Calculated properties

Q: What does LAK on r2SCAN geometries give for an O atom (bonded to 1 In, 1 Ga and 1 Zn; 3.97 Å from the defect) at interstitial H (charge -1; as a hydroxyl; nearest metals Ga at 2.3 Å, Zn at 2.5 Å, Ga at 2.7 Å, Ga at 2.8 Å and Zn at 3.0 Å) in low-density amorphous InGaZnO<sub>4</sub> (4.75 g/cm³) (remark: such values missed their lab check; a learned potential made the glass; it may ionize in a larger cell; metals trap two of the electrons, and in HSE06 such forms are almost never as stable as charge +1; includes a lasting rearrangement of the glass)?
A: The C_Q(¹⁷O) is 4.68 MHz.